Calculated properties

compound & symmetry & case & functional & remark & result \\
\hline
diffusion of F toward the bulk at the Al-terminated θ-CuAl$_2$(001) surface & - & F coverage 9.6 nm⁻² (7 per cell), least strongly bound atom, lowest-energy subsurface site at depth ≤ 2.15 Å → lowest-energy site at depth 2.15–5 Å, others stay on the surface & rev-vdW-DF2 + harmonic transition-state theory & not checked against measurements; the layer reconstructs the surface, and other reconstructions may be lower; a whole plane shifted sideways, so it may depend on the slab's size; metastable, as a structure with a displaced host atom lies lower; a lower minimum on the outer side makes the barrier from there higher; the saddle leads to a state with a displaced host atom & log10 of the rate coefficient in 1/s at 200 °C 6.8; log10 of the rate coefficient in 1/s at 300 °C 7.9; log10 of the rate coefficient in 1/s at 400 °C 8.6 \\
gaseous CuCl(NMe3) & - & name: chloro(trimethylamine)copper & CCSD(T)//ωB97X-D3(BJ) & not checked against measurements; the ion is at best metastable; a dipole-bound anion wouldn't show in this basis & EA (adiabatic, anion made up of loosely associated fragments) -0.62 eV \\
clean In$_{0.5}$Ga$_{0.5}$As(110) slab & - & surface As atom (bonded to 2 Ga and In, and to O of the adsorbate; 0.6 Å below the adsorbate-free surface's top heavy atom) beside intact adsorbed O3, adsorbate coverage of 0.69 per nm² & r2SCAN on r2SCAN+rVV10 geometries & the alloy is an ordered stand-in; at best metastable, as a reacted form is lower & As Bader charge (ground state) 0.01 e; Bader atomic charge q(As) in the core-hole final state, hole charge counted -0.09 e \\
HfF$_4$(100) facet & - & reaction Hf(tfac)3* + F* → Hf vacancy + HfF(tfac)3(g) (tfac = trifluoroacetylacetonate) at a top Hf atom (originally bonded to 6 F), A = 1.52 nm² per surface cell & HSE06-D3(BJ)//r2SCAN+rVV10 & not checked against measurements; a state may be metastable; crowded by its periodic images & desorption energy (E$_{des}$) of the etch product 3.61 eV \\
Si(110), with one H on each top Si atom, then modified (H replaced by F: 9.6 per nm²) & - & recoil ejection of SiF from the surface, kick along the outward normal to the group SiF as a whole, which has 3 Si-Si bonds to the surface and whose Si lies 1.34 Å below the highest atom, 1.25 nm² cell at 0 K, one trajectory after a recoil of 8.71 eV & r2SCAN molecular dynamics & - & out-of-plane translational kinetic energy of the SiF group at time 8.89 fs 7.81 eV; out-of-plane translational kinetic energy of the SiF group at time 18.4 fs 6.02 eV; out-of-plane translational kinetic energy of the SiF group at time 29.08 fs 4.24 eV; out-of-plane translational kinetic energy of the SiF group at time 42.29 fs 2.87 eV; out-of-plane translational kinetic energy of the SiF group at time 58.42 fs 1.78 eV; out-of-plane translational kinetic energy of the SiF group at time 80.29 fs 0.93 eV \\
Mo(100) with H at the transition state for inward diffusion & - & H coverage 10.1 nm⁻² (8 per cell), least strongly bound atom between its lowest-energy surface and subsurface (depth ≤ 2.15 Å) sites, others stay on the surface & rev-vdW-DF2 & the saddle leads to a state with another adatom moved & largest atomic displacement in the host lattice caused by all the cell's hydrogen atoms together 0.61 Å; lattice distortion energy of the host per cell, induced by all H atoms together 0.93 eV \\
extra In atom at an interstitial site near the amorphous Al$_2$O$_3$/amorphous InGaZn$_4$O$_7$ interface & - & 4.6 Å into the amorphous Al2O3 from interface 1, bonded to 5 O at charge +3, bonded to 1 Al + 3 O at charge +1 & r²SCAN & one site in one model; shallow levels aren't counted; includes a wider rearrangement of the stack & charge state stable throughout the band gap of amorphous InGaZn$_4$O$_7$ 3 e \\
an extra Zn atom in amorphous Zr2Al2O7 & - & charge 0, mean over cells' lowest sites & r²SCAN & a learned potential made the glass; charge or spin leaves the guest in some cells & electrons lost by Zn according to Bader charge analysis 0.83 e; total spin magnetic moment 0.0 μB \\
wurtzite aluminum nitride & - & cobalt at an interstitial site (Co$_\text{i}$), q = +1, 2 unpaired spins & HSE & - & Co self-force constant along the softest principal axis 9.9 eV/Å²; on-site force constant of Co along the intermediate principal axis 20.3 eV/Å²; on-site force constant of Co along the stiffest direction 20.3 eV/Å² \\
6L MoS$_2$ with layer sequence AbA–BcB–CaC–BcB–CaC–AbA (bottom to top) & - & stacking listed bottom to top, anions in uppercase & HSE06 on r2SCAN+rVV10 geometries & not checked against measurements & theoretical bandgap energy 1.44 eV \\
(001)-oriented monoclinic HfO$_2$ on amorphous SiO$_2$ & - & Hf atom (bonded to 6 O at 2.02 to 2.39 Å and 1 N at 2.10 Å; bonded to the added N; 1.3 Å into the monoclinic HfO2 from the interface) at an O vacancy with added N (charge -1; 0.3 Å into the monoclinic HfO2 from the interface) in a stack & HSE06 ΔSCF & atoms' shifts narrowly missed their lab check; one small model of the interface; the frozen core made Hf's shifts 21% too large in test molecules & Hf 4f chemical shift relative to the same atom in the absence of the defect -0.91 eV \\
polar orthorhombic (Pca21) HfO2 with Mg on 6.25% of the cation sites and compensating vacancies on 3.12% of the O sites & - & (111) film at +2% biaxial strain, one quasi-random Hf30Mg2O62 cell, uniform polarization reversal with the polar and spacer layers swapping roles & r2SCAN+rVV10 & not checked against measurements & energy difference between the reversed and initial states at fixed dopant positions 27.6 meV per formula unit; spontaneous polarisation along c, taken as half the switched charge 42.1 μC/cm2; out-of-plane component of the spontaneous polarization (P$_s$) 23.9 μC/cm2 \\
cleavage of the Si–N bond of the silicon nitride cluster model Si(OH)$_3$-NH$_2$ by HF in aqueous solution & - & 6 extra explicit H2O, [etchant] = 1 M, associative pathway & PBE0-D3(BJ)/SMD//B3LYP-D4 & this method missed its lab check; the change with temperature is unreliable; ωB97M-V's Si-N barriers are far below those from measured etch rates & log₁₀(k$_{TST}$/s⁻¹) per bond (80 °C, [etchant] = 1 M) 7.4 \\
gas-phase oxidative addition Ru(PhEt) + HBr → RuH(PhEt)Br & - & PhEt: ethylbenzene & PW6B95-D3(BJ)//ωB97X-D3(BJ) (ωB97X-V for some structures) & the same calculation in ωB97M-V missed its lab check on transition metals' reaction enthalpies & ΔH$_{rxn}$ at 298 K -253.3 kJ/mol \\
gaseous PtHMe3 & - & name: hydridotrimethylplatinum & binary-encounter-Bethe (BEB) theory on G0W0 levels//ωB97X-D3(BJ) & not checked against measurements & total electron-impact ionization cross section at 70 eV 18.0 Å²; total electron-impact ionization cross section at 100 eV 17.3 Å²; total electron-impact ionization cross section at 200 eV 13.6 Å²; total electron-impact ionization cross section at 500 eV 7.96 Å²; total electron-impact ionization cross section at 1000 eV 4.82 Å² \\
amorphous In-Ga-Zn oxide (In:Ga:Zn = 3:1:1) & - & Zn atom (bonded to 4 O; 2.27 Å from the defect) at an O vacancy holding one H (charge -1; as H on metal; the missing O was bonded to 2 In and 2 Zn; nearest metals Zn at 1.7 Å, In at 2.2 Å, Zn at 2.3 Å, In at 2.6 Å and Zn at 3.7 Å) & LAK on r2SCAN geometries & such values missed their lab check; a learned potential made the glass; it may ionize in a larger cell; metals trap two of the electrons, and in HSE06 such forms are almost never as stable as charge +1 & ⁶⁷Zn quadrupole coupling C_Q (eQV_zz/h) -26.3 MHz \\
polar orthorhombic (Pca21) HfO2 with La on 6.25% of the cation sites and V on 6.25% of the cation sites & - & stress-free, one quasi-random Hf28La2V2O64 cell, uniform polarization reversal with oxygen crossing the cation planes, through Pbcm & DFT-LDA & the same calculation in r2SCAN+rVV10 missed its lab check; real films switch at far lower fields & intrinsic E$_c$ from the steepest slope of the path (forward) 15.6 MV/cm; ideal coercive field from the steepest point of the switching energy profile, backward 12.8 MV/cm \\
bare rutile GeO2(110) & - & ordered monolayer of the alcohol C4H10O (R-OH → RO* + H*, R = butyl, H* on a surface anion), 4.2 molecules per nm², 3 per cell & r2SCAN+rVV10 on rev-vdW-DF2 geometries & this kind of calculation missed its lab check; sensitive to the slab's thickness; such changes were mostly too negative; protons moved, so the layer isn't quite the equation's product & ΔWF upon coating (vacuum-level offset, band bending not included) -2.27 eV \\
cubic scandium oxide & - & aluminum–vacancy complex (Al$_\text{Sc}$–Vac$_\text{Sc}$), charge 0, C1 symmetry, local vibrational mode: the 2nd highest of 2 found about its light atoms, mostly of atoms other than the defect's Al and O & HSE06 at r2SCAN's lattice & its lab check passed, but had no case like this; may lie within the host's longitudinal optical band & vibrational frequency in the harmonic approximation 731 cm-1 \\
(010)-oriented α-phase MoO$_3$ (initially adsorbate-free) with 2 Cl substituted per O removed, at 3.1 O removed per nm² & - & A = 1.29 nm² per surface cell & HSE06//r2SCAN+rVV10 & a rebuilt layer, which a real surface needn't reach; the slab may be too thin & vacuum-referenced VBM of the slab's upper half -8.88 eV; LUMO level of the upper half of the slab relative to vacuum -5.87 eV \\
α-cristobalite SiO$_2$(101) surface with 4.9 single silanol groups per nm² & - & band of the bend of OH bonded to Hf and Si (mixed with the Hf-O stretch of OH bonded to Hf; the lower in wavenumber of 2 such; one mode per cell) at the reacting site after the step Hf-O-H* + InMe3 → Hf-O-InMe2* + CH4 (earlier: HfCl4 binds at O-H and loses Cl as HCl, then H2O replaces the grafted group's Cl with OH, releasing HCl (three times)), A$_{cell}$ = 1.6 nm² & r2SCAN+rVV10 & not checked against measurements; the product may have lower forms; less sure, as it couples to atoms that were held & absolute IR intensity A per cell (E-field perpendicular to the surface) 20 km/mol \\
amorphous Ga$_2$O$_3$ (a-Ga$_2$O$_3$) & - & Ga atom (bonded to 4 O; 2.44 Å from the defect) at interstitial H (charge +1; as a hydroxyl; nearest metals Ga at 2.4 Å, Ga at 2.5 Å, Ga at 2.8 Å, Ga at 3.0 Å and Ga at 3.1 Å) & r²SCAN & such values missed their lab check; a learned potential made the glass; includes a lasting rearrangement of the glass & quadrupole interaction constant C_Q of the ⁷¹Ga nucleus -13.2 MHz; quadrupolar asymmetry parameter η$_Q$ 0.61 \\
m-zirconia & - & gallium–nitrogen complex (Ga$_\text{Zr}$–N$_\text{O}$), ground-state configuration in each charge state & r²SCAN & not checked against measurements & (+3/+4) level relative to the valence band maximum 0.16 eV; shift per unit pressure of the (+4/+3) defect level measured from the valence band edge, E$_T$ − E$_V$ -7 meV/GPa; rate of change with pressure of E$_C$ − E$_T$ for the (+4/+3) level 8 meV/GPa \\
Si vacancy with N in place of C beside it near the interface of SiO2 on the polar faces of 4H-SiC & - & depth 3.2 Å in the 4H-SiC, SiO$_2$ on Si-face (0001), interface 1 & HSE & one site in one model; a broken-symmetry spin state & total spin moment in charge state 0 1 μB; peak single-atom spin from Hirshfeld population analysis, on C, in the 0 charge state 0.63 μB \\
amorphous InGaZnO_x (In/Ga/Zn molar ratio 1/3/6) & - & O atom (bonded to 1 Ga and 3 Zn; 3.40 Å from the defect) at an O vacancy holding one H (charge -1; as H on metal; the missing O was bonded to 1 Ga and 2 Zn; nearest metals Ga at 1.8 Å, Zn at 1.9 Å, Zn at 2.5 Å, Ga at 2.9 Å and Zn at 3.4 Å) & r²SCAN & not checked against measurements; a learned potential made the glass; it may ionize in a larger cell; metals trap two of the electrons, and in HSE06 such forms are almost never as stable as charge +1; without the cell's charged background, about 0.2 eV higher per unit of positive charge; with the core hole its sign may differ & O 1s BE shift (initial state only) vs. mean O BE of the defect-free film 0.52 eV; ΔE$_B$(O 1s, initial state) with respect to the same site in the defect-free cell 0.07 eV \\
saddle-point configuration for an inward F hop at the (Co,Si)-terminated CoSi$_2$(110) surface & - & fluorine coverage 1.2 nm⁻², connecting the most favorable sites on the surface and at most 2.15 Å beneath it & rev-vdW-DF2 & - & F local-mode frequency, lower of two normal to the migration path, host frozen 253 cm-1; higher of the two F vibrational frequencies perpendicular to the path (host atoms fixed) 505 cm-1 \\
missing O atom near the interface of a GeO$_2$ film on Ge(111) & - & 4.7 Å into a-GeO$_2$ from interface 1, 2 Ge neighbors (E$_F$ = E$_{VBM}$ of Ge, μ set by O$_2$ molecules) & HISS & one site in one model; not checked against measurements & E$_{form}$(q = +2) 5.03 eV; E$_{form}$(q = +1) 4.89 eV; E$_{form}$(q = 0) 3.32 eV \\
the reaction NH2* → NH* + H* on Ru/Si-terminated CsCl-type RuSi(110) precovered with 14.4 Si per nm² & - & 0.97 nm² cell & r2SCAN+rVV10//rev-vdW-DF2 & not checked against measurements; the surface itself rearranges & ΔE$_r$ (each adsorbed species calculated separately) -0.38 eV \\
MgZnO$_2$ & Pmc2$_1$, #26 & carbon-for-oxygen substitution (C$_\text{O}$), chemically ordered alloy, host site 2a with 2 Mg/2 Zn coordination, d$_{avg}$ = 1.98 Å, Δμ = 0 relative to the pure elements & HSE & an unsure finite-size correction; not checked against measurements & ΔE$_f$(q = +6) with the Fermi energy at the VBM -0.53 eV \\
InN(0001) with adsorbed H & - & reaction N2H4(g) + H* → N2H3* + H2(g) (exchange with a surface group; the molecule's H atom bonds to the surface group's H atom, and the rest of the molecule stays on the surface) at a surface In atom, 0.75 ML H coverage, 1.30 nm² surface cell & r2SCAN+rVV10 & not checked against measurements; other bonds change too & adsorption energy before reaction (negative if bound) -1.98 eV; reaction energy from separated reactants to separated products -1.09 eV; ΔE$_{rxn}$ from the separated reactants to the adsorbed products, prior to desorption -1.14 eV; energy cost of desorbing the gaseous product from the surface 0.04 eV \\
zinc-blende GaP & F-43m & Zr on Ga's site, charge -1, spin 1, about Td symmetry, nucleus: P with 4 Ga at 2.35 to 2.37 Å, 4.53 Å from the atom with the most spin, mean of 12 alike & r2SCAN on HSE06 geometries & the isotropic part lacks core polarization & ³¹P isotropic hyperfine interaction a$_{iso}$ -1.49 MHz; dipolar ³¹P hyperfine coupling T (A∥ = A$_{iso}$ + 2T) 0.57 MHz \\
thermal ALD of NiAl on Al/Ni-terminated NiAl(110) from Ni(iPr-amd)2, then AlH3(N(CH3)3) & - & doses: 10 Pa for 2 s then 100 Pa for 10 s, with 5 s purges, iPr-amd: N,N'-diisopropylacetamidinate & a mean-field microkinetic model on rev-vdW-DF2 (worse than guessing on published processes) & this model missed its lab check; the precursor already loosens a ligand as it lands; the model has no sink for the precursor's carbon, so any that stays limits growth; the cycles deposit an excess of the co-reactant's metal, off the film's composition, with solid AlN favoured; the amount may depend on the film's assumed reach; the co-reactant alone keeps depositing its own metal & net GPC (Al, 300 °C) 1.2e+07 atoms/nm²; net GPC (Ni, 300 °C) 5.3 atoms/nm²; net GPC (Al, 400 °C) 1.1e+07 atoms/nm²; net GPC (Ni, 400 °C) 5.7 atoms/nm² \\